DFT results

- trigonal NaIrTl$_{2}$H$_{6}$ (space group No. 164): r²SCAN distance between the nearest iridium and hydrogen atoms 1.67 Å, distance between the nearest sodium and hydrogen atoms 2.39 Å, distance between the nearest thallium and hydrogen atoms 2.74 Å
- orthorhombic CsHfCl$_{5}$ (space group No. 71): r2SCAN+rVV10 distance between the nearest hafnium and chlorine atoms 2.40 Å, distance between the nearest cesium and chlorine atoms 3.64 Å
- CsSb4O6Cl (space group P6/mmm): r2SCAN+rVV10 distance between the nearest antimony and oxygen atoms 1.97 Å, distance between the nearest cesium and oxygen atoms 3.36 Å, distance between the nearest antimony and chlorine atoms 3.84 Å
- HfZn (space group Cmcm): r²SCAN NN Zn–Zn separation 2.52 Å, distance between the nearest hafnium and zinc atoms 2.83 Å
- monoclinic RbLiZrS$_{3}$ (space group No. 11): r²SCAN distance between the nearest lithium and sulfur atoms 2.36 Å, distance between the nearest zirconium and sulfur atoms 2.47 Å, distance between the nearest rubidium and sulfur atoms 3.35 Å
- orthorhombic Hf$_{2}$Zn$_{2}$In (space group No. 65): r²SCAN NN Zn–Zn separation 2.50 Å, distance between the nearest zinc and indium atoms 2.74 Å, distance between the nearest hafnium and zinc atoms 2.85 Å
- Sb2AsP (space group R3m): r2SCAN+rVV10 distance between the nearest antimony and phosphorus atoms 2.64 Å, distance between the nearest antimony and arsenic atoms 2.70 Å
- Ce2NpPuP4 (space group P2/m): r²SCAN distance between the nearest neptunium and phosphorus atoms 2.89 Å, distance between the nearest plutonium and phosphorus atoms 2.90 Å, distance between the nearest cerium and phosphorus atoms 2.94 Å
- tetragonal Ba$_{3}$CaMg$_{2}$ (space group No. 123): r²SCAN distance between the nearest barium and magnesium atoms 3.75 Å, distance between the nearest barium and calcium atoms 4.24 Å
- Ba2FeNbO6 (space group P63/mmc): r2SCAN+U distance between the nearest niobium and oxygen atoms 1.95 Å, distance between the nearest iron and oxygen atoms 2.01 Å, distance between the nearest barium and oxygen atoms 2.74 Å
- triclinic Ti$_{4}$Ta$_{2}$WMo$_{2}$ (space group No. 2): r²SCAN distance between the nearest titanium and molybdenum atoms 2.68 Å, distance between the nearest tantalum and molybdenum atoms 2.70 Å, distance between the nearest tantalum and tungsten atoms 2.73 Å
- monoclinic Na$_{2}$AgPaTe$_{4}$ (space group No. 10): r2SCAN+rVV10 distance between the nearest protactinium and tellurium atoms 2.95 Å, distance between the nearest silver and tellurium atoms 3.04 Å, distance between the nearest sodium and tellurium atoms 3.13 Å
- orthorhombic Ba$_{7}$GeN$_{6}$ (space group No. 60): r²SCAN distance between the nearest germanium and nitrogen atoms 1.92 Å, distance between the nearest barium and nitrogen atoms 2.60 Å
- triclinic C$_{24}$H$_{32}$N$_{8}$O$_{6}$S$_{2}$ (space group No. 2): r2SCAN+rVV10 distance between the nearest hydrogen and nitrogen atoms 1.01 Å, distance between the nearest carbon and hydrogen atoms 1.08 Å, distance between the nearest carbon and nitrogen atoms 1.33 Å, distance between the nearest carbon and oxygen atoms 1.35 Å, NN C–C separation 1.36 Å, distance between the nearest oxygen and sulfur atoms 1.45 Å
- palladium uranium sulfide (Pd₂US₄) (space group I4₁/a): r²SCAN distance between the nearest palladium and sulfur atoms 2.33 Å, distance between the nearest uranium and sulfur atoms 2.80 Å
- monoclinic Ba$_{8}$SrMg$_{2}$ (space group No. 12): r²SCAN distance between the nearest barium and magnesium atoms 3.66 Å, distance between the nearest barium and strontium atoms 4.15 Å
- hexagonal BaRh$_{3}$Si$_{2}$ (space group No. 191): r²SCAN distance between the nearest rhodium and silicon atoms 2.44 Å, distance between the nearest barium and silicon atoms 3.38 Å
- Sc4AlGe7 (space group I-4m2): r²SCAN NN Ge–Ge separation 2.59 Å, distance between the nearest aluminum and germanium atoms 2.71 Å, distance between the nearest scandium and germanium atoms 2.76 Å
- C10H12CoN2O8S2 (space group C2/c): r2SCAN+rVV10 distance between the nearest hydrogen and oxygen atoms 0.98 Å, distance between the nearest hydrogen and carbon atoms 1.08 Å, distance between the nearest nitrogen and carbon atoms 1.34 Å, distance between the nearest oxygen and sulfur atoms 1.46 Å, distance between the nearest cobalt and oxygen atoms 2.04 Å
- triclinic MgFeP$_{2}$O$_{7}$ (space group No. 2): r2SCAN+U distance between the nearest phosphorus and oxygen atoms 1.50 Å, distance between the nearest iron and oxygen atoms 1.96 Å, distance between the nearest magnesium and oxygen atoms 1.99 Å
- Ti6Sn2Si (space group P-62m): r²SCAN distance between the nearest titanium and silicon atoms 2.49 Å, distance between the nearest titanium and tin atoms 2.79 Å
- monoclinic La$_{3}$Ni$_{2}$Ga$_{3}$ (space group No. 12): r²SCAN distance between the nearest nickel and gallium atoms 2.42 Å, distance between the nearest lanthanum and nickel atoms 2.68 Å, distance between the nearest lanthanum and gallium atoms 3.23 Å
- Cu5Ga6 (space group Immm): r²SCAN distance between the nearest copper and gallium atoms 2.52 Å
- Ba3GaSb3 (space group Cmce): r2SCAN+rVV10 distance between the nearest gallium and antimony atoms 2.72 Å, distance between the nearest barium and gallium atoms 3.36 Å, distance between the nearest barium and antimony atoms 3.48 Å